According to WC, Ga2Al2AsP3 (space group Pm) has an energy relative to the composition-weighted average of GaAlAs2 and GaAlP2 in their Pmc21 forms of 4.115 meV atom⁻¹.
According to DFT (LDA), orthorhombic GaAlAsP (space group Pmc2_1, no. 26) has an energy relative to the composition-weighted average of GaAlAs2 and GaAlP2 in their Pmc21 forms of 2.658 meV atom⁻¹.